[r2SCAN+rVV10] slab model of the monoclinic ZrO₂ (1̄11) surface (P21/c, free-standing, 5 cation layers), O adatoms bound as peroxide, 4 per 44 Å² on each surface (remark: not checked against measurements): average bond length of 3-fold coordinated surface O = 2.08 Å, average Bader charge of surface O_3c = -1.29 e, average bond length of 4-fold coordinated surface O = 2.22 Å, average Bader charge of surface O_4c = -1.35 e, mean bond length of peroxide O bound to 1 cation (at the surface) = 2.01 Å, mean Bader charge of peroxide O bound to 1 cation (at the surface) = -0.50 e
[r2SCAN+rVV10] a free-standing (111) film of 5 cation layers cut from polar orthorhombic (Pca21) Hf0.5Zr0.5O2, polar axis c, Hf and Zr in alternate planes, with 3 H2O taken up on each face and 1 × (H⁺ taken off on the positive face and H⁺ added on the negative face) per 45 Å² cell (remark: not checked against measurements): mean M–(μ_3-O) bond distance on the face with negative bound charge = 2.13 Å, ⟨q_Bader⟩ of O bound to 3 cations at the P− face = -1.33 e, mean M–(μ_4-O) bond distance on the face with negative bound charge = 2.17 Å, ⟨q_Bader⟩ of O bound to 4 cations at the P− face = -1.34 e, ⟨d(M–OH)⟩ for OH bound to 1 cation on the P− face = 2.15 Å, average Bader charge of OH coordinated to 1 cation on the negatively polarized surface = -0.70 e
[r2SCAN+rVV10] substrate-free alpha-Al₂O₃ film (R3̄c corundum) with (101̄0) orientation and 12 layers of cations, top and bottom surfaces each with 3 HF added per 62 Å², Miller indices of the 4.8 × 4.8 × 13.0 Å cell (remark: not checked against measurements): average bond length of 3-fold coordinated surface O = 1.82 Å, average Bader charge of surface O_3c = -1.64 e, avg. M–OH bond length (surface OH, bound to 2 cations) = 1.88 Å, average Bader charge per surface OH group with 2 cation neighbors = -0.83 e, avg. M–OH bond length (surface OH, bound to 3 cations) = 1.99 Å, average Bader charge per surface OH group with 3 cation neighbors = -0.84 e
[r2SCAN+rVV10] free-standing (111) slab of cubic (Fm-3m) HfO₂ with 5 cation layers, at +1.5% biaxial strain, bare, held to its symmetry (remark: not checked against measurements; keeps its phase only while its symmetry is held): average bond length of 3-fold coordinated surface O = 2.22 Å, average Bader charge of surface O_3c = -1.35 e, average bond length of 4-fold coordinated surface O = 2.18 Å, average Bader charge of surface O_4c = -1.35 e